HSE06 run on In7AlSb8 [R3m] finished: computed energy gap = 0.48 eV
HSE06 run on InGa2BAs4 [Cm] finished: CBM effective mass = 0.08 m0
r2SCAN run on NaTlI2 [R3m] (remark: without LO-TO splitting) finished: maximum zone-center phonon frequency (no LO-TO splitting) = 123 1/cm
PET-OMAD-S+D3(BJ) (machine-learned potential) run on InBrCl2 [P1] finished: lowest optical phonon frequency at Γ (imaginary shown as negative) = 59.27 1/cm
r²SCAN+D3(BJ) run on Sc2PbS4 [R-3m] finished: heat of formation = -0.93 eV/atom
r2SCAN run on Lu4N2Te2Se [C2/m] finished: heat of formation = -1.84 eV/atom
r2SCAN run on SrMgAlNbO6 [F-43m] finished: median energy of optical transitions = 8.842 eV
r2SCAN run on cotunnite-type ZrO2 [Pnma] finished: maximum zone-centre vibrational frequency of the computational cell = 691.4 1/cm